First-principles data

Crystal, Symmetry, System, Method, Remark, Result, experimental value
RuIr5Ga4, "P4/mmm, tetragonal", -, r2SCAN, -, lattice constant a 2.844 Å; lattice constant c 17.20 Å; density 16.01 g/cm³; mean distance to the nearest neighbour 2.638 Å; shortest distance between two atoms 2.621 Å, -
corundum-type Ga2O3, -, "substitutional nickel impurity at the gallium site (NiGa), 1/28 substitution", PBEsol, -, net spin moment of the cell 1 μB; largest spin moment on one atom 0.763 μB, -
In2AlAs3 (110) surface, "Cmc21, orthorhombic", slab thickness = 12.4 Å, r2SCAN, -, electron affinity 3.9 eV, -
Ca6Pd5, "C2/m, monoclinic", "substitutional gold impurity at the palladium site (AuPd) (site 1 of 3), 1/15 substitution", HSE06, -, substitution energy 0.0 eV, -
Ba2Sc2Au2Te5Se, Pm, -, r2SCAN, -, energy of mixing from BaScAuTe3 and BaScAuSe3 in the P21/m structure 5.368 meV/atom, -
Ga7P4As2Sb, "Cm, monoclinic", "neutral vacant gallium site (VGa) (site 7 of 7), 42-atom host supercell, chemical potentials taken from the elemental phases", r2SCAN+rVV10, doubtful: it includes the strain energy of another functional's geometry, formation energy 4.4 eV, -
MgScCu2 (110) surface, "Fm-3m, cubic", slab thickness = 4.5 Å, HSEsol, doubtful: it includes the strain energy of another functional's geometry, surface energy 1.3 J/m², -
Ru3Al2B2 (100) surface, "Cmmm, orthorhombic", slab thickness = 7.6 Å, vdW-DF3-opt2, doubtful: it includes the strain energy of another functional's geometry, surface energy 2.9 J/m², -
Co2TeO3Cl2, P21/m, -, rVV10, doubtful: it relaxed to a cell whose proportions differ from the given one's by over 8%, electron effective mass 6.92 electron masses, -
Pt3Al, "P4/mbm, tetragonal", "substitutional gold impurity at the platinum site (AuPt) (site 2 of 3), 1/24 substitution", r2SCAN, -, density of states within about 0.4 eV of the Fermi level 0.476 states/eV per atom, -
Mg2Zn6S2Te5I, "P1, triclinic", pair in the close arrangement, HSE06, doubtful, computed widest gap near the Fermi level 1.644 eV, -
B3 LiCl, -, -, N12-SX, -, computed widest gap near the Fermi level 7.492 eV; computed gap between filled and empty levels 7.492 eV, "LiCl (rock salt, Fm-3m): band gap 9.4 eV (mostly low-temperature values)"